At the DFT (r2SCAN) level, the (101) surface of Mo2Ni6P3 (Pmmn) (no spin) shows a surface formation energy of 1.94 J m⁻².
At the DFT (r2SCAN) level, the (105) orthorhombic La₃Zn₄Ga₄ surface (Immm, no. 71) shows a surface formation energy of 1.12 J m⁻².